ZrMg6O8 (Fm-3m), zirconium antisite on the magnesium site (ZrMg); DD-RSH-CAM (remark: The perfect crystal gains by a distortion that a defect or a carrier set off in another calculation, so it is probably unstable at 0 K, and these numbers are for the undistorted form); (-/2-) defect level above the top of the valence band: 7.80 eV; (-/2-) defect level below the bottom of the conduction band: 0.33 eV
SnBa3TeS4 (Cmcm), fluorine on the tellurium site (FTe); HSE06; (+/-) defect level above the top of the valence band: 1.60 eV; (+/-) defect level below the bottom of the conduction band: 1.16 eV